Simulation summary

Pt3Si (space group Pnma), (001) surface, 5.5 Å film
functional: PET-OMAD-S (machine-learned potential)
γ_surf: 1.90 J m-2

HfIr2Mg (space group No. 225), (110)-oriented surface, film 4.5 angstroms in thickness
functional: GGA-PBEsol
γ_surf: 2.07 J m-2

CuInSe3Sr (space group No. 11), (010)-oriented surface, film 6.1 angstroms in thickness
functional: r²SCAN
γ_surf: 0.59 J m-2

Mo5Nb4Ta (space group No. 123), (110)-oriented surface, film 4.5 angstroms in thickness
functional: r²SCAN
γ_surf: 2.80 J m-2

Co2Ga8Mn (space group No. 65), (110)-oriented surface, film 6.4 angstroms in thickness
functional: GGA-PBEsol
γ_surf: 1.31 J m-2

Mn2TaTi3 (space group No. 123), (110)-oriented surface, film 8.4 angstroms in thickness
functional: r2SCAN+rVV10
remark: doubtful: it includes the strain energy of another functional's geometry
γ_surf: 2.77 J m-2

MnSn (space group No. 191), (10-10)-oriented surface, film 12.3 angstroms in thickness
functional: GGA-PBEsol
γ_surf: 1.45 J m-2

IrRh (space group No. 59), (010)-oriented surface, film 11.4 angstroms in thickness
functional: r2SCAN+SOC
γ_surf: 2.89 J m-2

AgAu2InMg2Y3 (space group No. 38), (110)-oriented surface, film 7.7 angstroms in thickness
functional: HSE
remark: doubtful: it includes the strain energy of another functional's geometry
γ_surf: 1.20 J m-2

Ta2MoFe (space group Fm-3m), (110) surface, 4.4 Å film
functional: GGA-PBEsol
γ_surf: 2.84 J m-2

KNi2P2Sb2 (space group No. 71), (100)-oriented surface, film 6.3 angstroms in thickness
functional: MACE-MPA-0 (machine-learned potential)
γ_surf: 0.52 J m-2

L21 InMnPd2, (110)-oriented surface, film 6.7 angstroms in thickness
functional: r²SCAN
γ_surf: 1.21 J m-2

O5TaV (space group No. 85), (100)-oriented surface, film 13.6 angstroms in thickness
functional: r²SCAN
remark: doubtful: it includes the strain energy of another functional's geometry
γ_surf: 0.77 J m-2

GaHf6Sb2 (space group No. 189), (10-10)-oriented surface, film 13.0 angstroms in thickness
functional: GGA-PBEsol
γ_surf: 1.81 J m-2

GePdTi (space group No. 187), (11-20)-oriented surface, film 6.4 angstroms in thickness
functional: LDA
remark: doubtful: it includes the strain energy of another functional's geometry
γ_surf: 2.01 J m-2

Hf2Cu2Ga (space group P4/mbm), (100) surface, 13.0 Å film
functional: MACE-MPA-0 (machine-learned potential)
γ_surf: 1.70 J m-2

Mg2O3Sr (space group No. 71), (010)-oriented surface, film 8.3 angstroms in thickness
functional: HISS+SOC
remark: doubtful: it includes the strain energy of another functional's geometry
γ_surf: 1.06 J m-2

Hf2ZrIrAu2Al3 (space group Amm2), (010) surface, 5.8 Å film
functional: r²SCAN
γ_surf: 2.07 J m-2

MoTi (space group No. 59), (010)-oriented surface, film 6.7 angstroms in thickness
functional: GGA-PBEsol
γ_surf: 2.56 J m-2

Al5Cu4Ni (space group No. 123), (101)-oriented surface, film 11.6 angstroms in thickness
functional: r²SCAN
γ_surf: 1.60 J m-2

Se4SnTa2 (space group No. 44), (100)-oriented surface, film 8.5 angstroms in thickness
functional: SevenNet-l3i5 (machine-learned potential)
γ_surf: 0.70 J m-2

CaPt2ScTi (space group No. 119), (100)-oriented surface, film 13.1 angstroms in thickness
functional: rev-vdW-DF2
γ_surf: 1.50 J m-2

AgCeGe (space group No. 186), (11-20)-oriented surface, film 9.0 angstroms in thickness
functional: PBEsol+D3(BJ)
remark: doubtful: it includes the strain energy of another functional's geometry
γ_surf: 1.82 J m-2

Al3AsInP3 (space group No. 8), (010)-oriented surface, film 6.0 angstroms in thickness
functional: LDA
remark: doubtful: it includes the strain energy of another functional's geometry
γ_surf: 1.02 J m-2